First-principles data

When cubic Pt in Fm3̄m ((001)[100] shear loading, all other σij = 0) is calculated with DFT-r2SCAN (remark: a lower, probably false magnetic state was set aside), the normal strain εn across the shear plane at γ = 1.4% is 0.1 %, the normal strain εn across the shear plane at γ = 2.4% is 0.3 %, the normal strain εn across the shear plane at γ = 3% is 0.4 %, the normal strain εn across the shear plane at γ = 3.5% is 0.5 %, the normal strain εn across the shear plane at γ = 4.4% is 0.8 % and the normal strain εn across the shear plane at γ = 4.7% is 0.9 %.

When an ordered alloy with Te substituting for 1 of 16 Si atoms in Si in Fd3̄m (Si₁₅Te (F4̄3m), uncharged cell, pure shear stress on (111) along [112̄], other stresses zero) is calculated with DFT-r2SCAN, the normal strain εn across the shear plane at γ = 1.4% is 0.0 %, the normal strain εn across the shear plane at γ = 3.5% is 0.1 %, the normal strain εn across the shear plane at γ = 7% is 0.4 %, the normal strain εn across the shear plane at γ = 8.8% is 0.5 %, the normal strain εn across the shear plane at γ = 10.5% is 0.6 % and the normal strain εn across the shear plane at γ = 14% is 0.9 %.

We ran DFT-r2SCAN on hexagonal TaN in P6̄m2 (WC-type, (101̄0)[0001] shear, other stress components relaxed) and found that its normal strain εn across the shear plane at γ = 1.4% is 0.0 %, its normal strain εn across the shear plane at γ = 3.5% is 0.1 %, its normal strain εn across the shear plane at γ = 7% is 0.4 %, its normal strain εn across the shear plane at γ = 10.5% is 1.0 %, its normal strain εn across the shear plane at γ = 12.2% is 1.4 % and its normal strain εn across the shear plane at γ = 14% is 1.8 %.

When cubic InP in F4̄3m ((110)[11̄0] shear loading, all other σij = 0) is calculated with DFT-r2SCAN, the normal strain εn across the shear plane at γ = 42% is -9.3 %, the normal strain εn across the shear plane at γ = 45.5% is -10.6 %, the normal strain εn across the shear plane at γ = 49% is -11.8 %, the normal strain εn across the shear plane at γ = 52.5% is -12.9 % and the normal strain εn across the shear plane at γ = 56% is -13.5 %.

We ran DFT-r2SCAN on tetragonal WSi₂ in I4/mmm (C11b phase, pure shear stress on the (001) plane in the [100] direction) (remark: past the first instability in r2SCAN) and found that its normal strain εn across the shear plane at γ = 24.5% is 3.0 %, its normal strain εn across the shear plane at γ = 26.2% is 4.0 % and its normal strain εn across the shear plane at γ = 28% is 5.9 %.

When cubic AlAs in F4̄3m ((111)[112̄] shear loading, all other σij = 0) is calculated with DFT-r2SCAN, the normal strain εn across the shear plane at γ = 21% is -0.3 %, the normal strain εn across the shear plane at γ = 24.5% is -0.5 %, the normal strain εn across the shear plane at γ = 28% is -0.8 %, the normal strain εn across the shear plane at γ = 31.5% is -1.1 %, the normal strain εn across the shear plane at γ = 35% is -1.5 % and the normal strain εn across the shear plane at γ = 38.5% is -2.0 %.

When an ordered alloy with Ga substituting for 1 of 4 Al atoms in AlN in P6₃mc (wurtzite-derived Al₃GaN₄ cell in P3m1, no net charge, (0001) planes fully occupied by gallium, shear loading along [1̄21̄0] on (101̄0), relaxed so that only the applied shear stress remains) is calculated with DFT-r2SCAN, the normal strain εn across the shear plane at γ = 21% is 2.8 %, the normal strain εn across the shear plane at γ = 24.5% is 3.3 %, the normal strain εn across the shear plane at γ = 26.2% is 3.6 % and the normal strain εn across the shear plane at γ = 28% is 3.8 %.

When Al in Fm-3m (in shear on (111) along [11-2], other stresses relaxed) is calculated with DFT-r2SCAN, the normal strain εn across the shear plane at γ = 1.4% is 0.0 %, the normal strain εn across the shear plane at γ = 3.5% is 0.1 %, the normal strain εn across the shear plane at γ = 7% is 0.5 %, the normal strain εn across the shear plane at γ = 10.5% is 1.0 % and the normal strain εn across the shear plane at γ = 14% is 1.7 %.

We ran DFT-r2SCAN on monoclinic HfO₂ in P2₁/c (baddeleyite phase, a < b < c, β = 100°, equibiaxial tensile strain in the (100) plane, relaxed along the plane normal) and found that its through-thickness strain at 0.8% equibiaxial strain is -0.6 %, its through-thickness strain at 2% equibiaxial strain is -1.5 %, its through-thickness strain at 3% equibiaxial strain is -2.2 %, its through-thickness strain at 4% equibiaxial strain is -2.9 %, its through-thickness strain at 4.8% equibiaxial strain is -3.2 % and its through-thickness strain at 5% equibiaxial strain is -3.3 %.

When Si3N4 in P63/m (β-Si3N4-type structure, in shear on (01-10) along [2-1-10], other stresses relaxed) is calculated with DFT-r2SCAN (remark: past the peak, where the crystal may have given way), the normal strain εn across the shear plane at γ = 20.6% is -0.4 %.

We ran DFT-r2SCAN on TiSi2 in Fddd (C54 structure, axes b < a < c, in shear on (001) along [010], other stresses relaxed) (remark: past the first instability in r2SCAN) and found that its normal strain εn across the shear plane at γ = 24.5% is 2.4 % and its normal strain εn across the shear plane at γ = 28% is 3.3 %.

We ran DFT-r2SCAN on LiTaO3 in R3c (LiNbO3-type structure, in shear on (11-20) along [1-100], other stresses relaxed) (remark: past the first instability in r2SCAN) and found that its normal strain εn across the shear plane at γ = 17.5% is 2.5 %, its normal strain εn across the shear plane at γ = 18.4% is 2.8 %, its normal strain εn across the shear plane at γ = 19.2% is 3.1 % and its normal strain εn across the shear plane at γ = 21% is 4.3 %.

We ran DFT-r2SCAN on cubic GaAs in F4̄3m (relaxed (111)[112̄] shear, constant hydrostatic P = 4 GPa, stress and strain measured from the pressurized state) and found that its normal strain εn across the shear plane at γ = 21% is 0.0 %, its normal strain εn across the shear plane at γ = 24.5% is -0.1 %, its normal strain εn across the shear plane at γ = 28% is -0.4 %, its normal strain εn across the shear plane at γ = 31.5% is -0.8 %, its normal strain εn across the shear plane at γ = 35% is -1.2 % and its normal strain εn across the shear plane at γ = 38.5% is -1.6 %.

We ran DFT-r2SCAN on hexagonal Ru in P6₃/mmc (under equibiaxial tensile strain in the (0001) plane, relaxed along the normal) and found that its through-thickness strain at 0.8% equibiaxial strain is -0.4 %, its through-thickness strain at 2% equibiaxial strain is -1.1 %, its through-thickness strain at 4% equibiaxial strain is -2.2 %, its through-thickness strain at 6% equibiaxial strain is -3.4 %, its through-thickness strain at 8% equibiaxial strain is -4.7 % and its through-thickness strain at 10% equibiaxial strain is -6.1 %.

When cubic RuAl in Pm3̄m ((110)[11̄0] shear loading, all other σij = 0) is calculated with DFT-r2SCAN, the normal strain εn across the shear plane at γ = 21% is 2.2 %, the normal strain εn across the shear plane at γ = 23.5% is 2.8 %, the normal strain εn across the shear plane at γ = 24.5% is 3.0 %, the normal strain εn across the shear plane at γ = 25.4% is 3.2 %, the normal strain εn across the shear plane at γ = 26.2% is 3.3 % and the normal strain εn across the shear plane at γ = 28% is 3.5 %.

When CoSi2 in Fm-3m (fluorite-type structure, in biaxial tension in (100), equal strains in the plane, free along its normal) is calculated with DFT-r2SCAN (remark: past the first instability in r2SCAN), the through-thickness strain at 14% equibiaxial strain is -9.2 %, the through-thickness strain at 16% equibiaxial strain is -9.8 %, the through-thickness strain at 18% equibiaxial strain is -10.4 %, the through-thickness strain at 20% equibiaxial strain is -10.9 %, the through-thickness strain at 22% equibiaxial strain is -11.2 % and the through-thickness strain at 24% equibiaxial strain is -11.7 %.

When cubic Ir in Fm3̄m ((110)[11̄0] shear loading, all other σij = 0) is calculated with DFT-r2SCAN (remark: past the first instability in r2SCAN), the normal strain εn across the shear plane at γ = 14% is 0.2 %, the normal strain εn across the shear plane at γ = 17.5% is 0.3 %, the normal strain εn across the shear plane at γ = 21% is 0.3 %, the normal strain εn across the shear plane at γ = 24.5% is 0.4 %, the normal strain εn across the shear plane at γ = 28% is 0.3 % and the normal strain εn across the shear plane at γ = 29.8% is 0.2 %.

We ran DFT-r2SCAN on Ta in Im-3m (in shear on (112) along [11-1], other stresses relaxed) and found that its normal strain εn across the shear plane at γ = 28% is 1.3 %, its normal strain εn across the shear plane at γ = 31.5% is 1.9 %, its normal strain εn across the shear plane at γ = 35% is 2.4 %, its normal strain εn across the shear plane at γ = 38.5% is 2.9 %, its normal strain εn across the shear plane at γ = 42% is 3.5 % and its normal strain εn across the shear plane at γ = 45.5% is 4.1 %.

We ran DFT-r2SCAN on rhombohedral Al₂O₃ in R3̄c (corundum prototype, stretched to equal strain along both in-plane axes of (0001), perpendicular strain optimized) and found that its through-thickness strain at 0.8% equibiaxial strain is -0.4 %, its through-thickness strain at 2% equibiaxial strain is -0.9 %, its through-thickness strain at 4% equibiaxial strain is -1.8 %, its through-thickness strain at 6% equibiaxial strain is -2.6 %, its through-thickness strain at 8% equibiaxial strain is -3.4 % and its through-thickness strain at 10% equibiaxial strain is -4.1 %.

When cubic CaF₂ in Fm3̄m (C1 fluorite lattice, fully relaxed shear along [112̄] on the (111) plane) is calculated with DFT-r2SCAN (remark: past the first instability in r2SCAN), the normal strain εn across the shear plane at γ = 17.5% is 0.7 %, the normal strain εn across the shear plane at γ = 21% is 1.0 %, the normal strain εn across the shear plane at γ = 24.5% is 0.9 %, the normal strain εn across the shear plane at γ = 25.4% is 0.7 %, the normal strain εn across the shear plane at γ = 26.2% is 0.7 % and the normal strain εn across the shear plane at γ = 27.1% is 0.6 %.

When hexagonal SiC in P6₃mc (4H, relaxed (pure) shear in the (112̄2)[112̄3̄] system) is calculated with DFT-r2SCAN, the normal strain εn across the shear plane at γ = 21% is 0.1 %, the normal strain εn across the shear plane at γ = 24.5% is 0.9 %, the normal strain εn across the shear plane at γ = 28% is 2.0 %, the normal strain εn across the shear plane at γ = 29.8% is 3.6 %, the normal strain εn across the shear plane at γ = 31.5% is 4.9 % and the normal strain εn across the shear plane at γ = 33.2% is 7.0 %.

When cubic Cu in Fm3̄m (relaxed shear on the (111) plane in the [112̄] direction at a fixed hydrostatic pressure of −2 GPa, stress and strain measured from equilibrium at that pressure) is calculated with DFT-r2SCAN, the normal strain εn across the shear plane at γ = 13.1% is 0.3 %, the normal strain εn across the shear plane at γ = 14% is 0.3 %, the normal strain εn across the shear plane at γ = 15.8% is 0.3 % and the normal strain εn across the shear plane at γ = 17.5% is 0.3 %.

When GaN in P63mc (wurtzite structure, in biaxial tension in (11-20), equal strains in the plane, free along its normal) is calculated with DFT-r2SCAN (remark: past the first instability in r2SCAN), the through-thickness strain at 14% equibiaxial strain is -4.0 %, the through-thickness strain at 16% equibiaxial strain is -3.9 % and the through-thickness strain at 18% equibiaxial strain is -3.8 %.

We ran DFT-r2SCAN on ZnO in P63mc (wurtzite structure, in shear on (10-10) along [0001], other stresses relaxed) and found that its normal strain εn across the shear plane at γ = 1.4% is 0.0 %, its normal strain εn across the shear plane at γ = 3.5% is -0.1 %, its normal strain εn across the shear plane at γ = 7% is -0.3 %, its normal strain εn across the shear plane at γ = 10.5% is -0.7 %, its normal strain εn across the shear plane at γ = 14% is -1.3 % and its normal strain εn across the shear plane at γ = 17.5% is -2.0 %.